DFT results

LaHf2Pd9 (P4/mmm)
functional: r²SCAN+SOC
DOS near EF (about ±0.4 eV): 0.128 states/eV per atom

Pt3Si2Sr (No. 191), silicon-site tin (Sn_Si), 1 in 12
functional: HSE12
DOS near EF (about ±0.4 eV): 0.366 states/eV per atom

PdRuSi2Y (No. 119)
functional: PBEsol
DOS near EF (about ±0.4 eV): 0.441 states/eV per atom

Al2ScTe4 (No. 74)
functional: BEEF-vdW
DOS near EF (about ±0.4 eV): 0.403 states/eV per atom

BiCu2La5 (No. 140)
functional: r²SCAN+rVV10
DOS near EF (about ±0.4 eV): 1.103 states/eV per atom

Hf2NiZr (No. 123), hafnium-site titanium (Ti_Hf), 1 in 16
functional: PBEsol
DOS near EF (about ±0.4 eV): 0.916 states/eV per atom

AlGa3Y4 (No. 25), neutral interstitial xenon atom (Xe_i), 32-atom cell
functional: PBEsol
DOS near EF (about ±0.4 eV): 0.768 states/eV per atom

Au3Ba2GeSn4 (No. 115), neutral gold vacancy (V_Au) (4-fold site), 30-atom cell
functional: r2SCAN
DOS near EF (about ±0.4 eV): 0.394 states/eV per atom

Al4MoNi2Ti (No. 25)
functional: HSE06
DOS near EF (about ±0.4 eV): 0.433 states/eV per atom

Pt2Se10Ta2Zr (No. 156), platinum-site antimony (Sb_Pt) (site 2 of 2), 1 in 6
functional: r²SCAN+D3(BJ)-ATM+SOC
DOS near EF (about ±0.4 eV): 0.341 states/eV per atom

GaGeMn (No. 129), germanium-site arsenic (As_Ge), 1 in 8
functional: r²SCAN+rVV10
DOS near EF (about ±0.4 eV): 0.440 states/eV per atom
DOS spin polarization near EF: -24.80 %
total magnetization of the cell: 25.5 μB
maximum local spin moment: 3.417 μB

NbSe4Te2Ti2 (No. 12)
functional: MS-PBEl
DOS near EF (about ±0.4 eV): 0.480 states/eV per atom

C2SiTa2V (No. 107), neutral silicon-on-tantalum antisite defect (Si_Ta) (5-fold site), 30-atom cell
functional: r²SCAN-L
DOS near EF (about ±0.4 eV): 0.387 states/eV per atom

HfSbSe4 (C2/m)
functional: r²SCAN+D3(BJ)-ATM
DOS near EF (about ±0.4 eV): 0.287 states/eV per atom

GaMgPd4Zn2 (No. 123), neutral gallium vacancy (V_Ga), 32-atom cell
functional: PBEsol
DOS near EF (about ±0.4 eV): 0.254 states/eV per atom

Ge3Ni2Zr (No. 139), germanium-site tin (Sn_Ge) (7-fold site), 1 in 12
functional: r2SCAN
DOS near EF (about ±0.4 eV): 0.379 states/eV per atom

Cu19Pd (No. 123), copper-site lithium (Li_Cu) (site 3 of 8), 5.26% Li
functional: LDA
DOS near EF (about ±0.4 eV): 0.311 states/eV per atom

Pt2Si3 (No. 194), platinum-site rhodium (Rh_Pt), 25% Rh
functional: LDA (VWN)
DOS near EF (about ±0.4 eV): 0.287 states/eV per atom

Pt2AgSe4 (I41/amd)
functional: SOGGA
DOS near EF (about ±0.4 eV): 0.444 states/eV per atom

AlPdPt (No. 62), aluminum-site zinc (Zn_Al), 1 in 8
functional: SG4
DOS near EF (about ±0.4 eV): 0.349 states/eV per atom

Ag2Ca3Pd7 (No. 12)
functional: HSE06
DOS near EF (about ±0.4 eV): 0.282 states/eV per atom

Co2IrRuZn12 (No. 42)
functional: vdW-DF-cx
DOS near EF (about ±0.4 eV): 0.439 states/eV per atom

OSc6Sn2 (No. 164), neutral interstitial hydrogen atom (H_i), 27-atom cell
functional: PBEsol
DOS near EF (about ±0.4 eV): 1.065 states/eV per atom

Sr5Tl3 (No. 69), neutral thallium vacancy (V_Tl) (site 1 of 3), 32-atom cell
functional: mTASK
DOS near EF (about ±0.4 eV): 0.863 states/eV per atom

Al2C2Nb3W (No. 156)
functional: TM
DOS near EF (about ±0.4 eV): 0.376 states/eV per atom

Ir2MnTa (No. 123)
functional: PBEsol
remark: doubtful: it relaxed to a cell whose proportions differ from the given one's by over 8%
DOS near EF (about ±0.4 eV): 0.744 states/eV per atom
DOS spin polarization near EF: -30.23 %
maximum local spin moment: 2.060 μB

bcc elemental iron, substitutional palladium (Pd_Fe), 3.12% Pd
functional: OFR2
DOS near EF (about ±0.4 eV): 1.057 states/eV per atom
DOS spin polarization near EF: -3.44 %
total magnetization of the cell: 75.8 μB
maximum local spin moment: 2.558 μB

Al5NbTiW (No. 123), aluminum-site germanium (Ge_Al) (next to 6 Al, 2 Nb, 2 Ti and 2 W), 1 in 20
functional: LDA
DOS near EF (about ±0.4 eV): 0.597 states/eV per atom

Ag5Pd3 (No. 12)
functional: PBEsol
DOS near EF (about ±0.4 eV): 0.427 states/eV per atom
ΔH_mix from the P63/mmc end members Ag and Pd: -47.16 meV atom⁻¹

O3-lithium titanium disulfide
functional: HSE06
DOS near EF (about ±0.4 eV): 0.412 states/eV per atom

cubic titanium(IV) carbide, titanium-site sodium (Na_Ti), 1 in 16
functional: r2SCAN
DOS near EF (about ±0.4 eV): 0.243 states/eV per atom

SeTeY2 (No. 99), neutral selenium-on-tellurium antisite defect (Se_Te), 32-atom cell
functional: r2SCAN
DOS near EF (about ±0.4 eV): 0.490 states/eV per atom